α-Sn, +1% (001) biaxial strain, out-of-plane dimension fixed
functional: DFT-LDA
density of states within about 0.2 eV of the Fermi level: 0.088 states/eV per atom

C1 Mn1 O3 (R-3c), keeping the ZnCO3 lattice
functional: DFT (PBEsol)
mean distance to the nearest neighbour: 1.450 Å
mean distance from the Mn site to its 6 nearest neighbours: 2.107 Å

ZrOSe (F-43m)
functional: rSCAN
energy of formation: -1.68 eV/atom

Mo1 S5 Se1 W2 (Cm), under uniaxial strain of +2% in the [010] direction
functional: PET-MAD-S 1.6+D3(BJ) (machine-learned potential)
energy relative to the unstrained cell: 4.974 meV/atom
uniaxial stress, positive in tension: 4.277 GPa

Ge1 Mo1 O6 Sr1 (P312), ε_biax = -2.25% in the (11-20) plane
functional: HSE06@PBE
computed smallest direct gap: 3.730 eV

Cu2NiSn intermetallic (Amm2), +2% (001) biaxial strain, out-of-plane dimension fixed
functional: DFT (PBEsol)
computed band gap: 0.00 eV

inverse perovskite Ba3PbO
functional: PBE+D3(BJ)
shear modulus (Hill average): 27.14 GPa
Young's modulus (Hill average): 65.39 GPa
elastic constant C11: 70.43 GPa
elastic constant C12: 20.13 GPa
elastic constant C44: 28.56 GPa
Poisson's ratio (Hill average): 0.205

ordered Mg0.5Zn0.5Te (P3m1)
functional: SevenNet-l3i5 (machine-learned potential)
lowest optical phonon at the zone centre (negative if imaginary): 40.14 cm⁻¹

MnFePtNi9 intermetallic (P4mm), applied [001]–[110] shear of +1.5%
functional: DFT (PBEsol)
density of states within about 0.4 eV of the Fermi level: 1.139 states/eV per atom
spin polarisation near the Fermi level: -34.43 %
largest spin moment on one atom: 3.206 μB
energy relative to the unstrained cell: 1.112 meV/atom
shear stress: 2.145 GPa

B1 Bi2 In1 (R3m)
functional: PET-OMAD-S (machine-learned potential)
volume: 26.5 Å³/atom

magnesium antimonide (Mg3Sb2) (Pn-3m)
functional: HSE06@PBE
computed smallest direct gap: 0.955 eV

manganese iridium mercury germanide (Mn2Ir4HgGe) (R-3m), keeping the Mn2Co4HgGe lattice
functional: DFT (PBE)
density of states within about 0.2 eV of the Fermi level: 0.537 states/eV per atom
spin polarisation near the Fermi level: 86.22 %
largest spin moment on one atom: 3.181 μB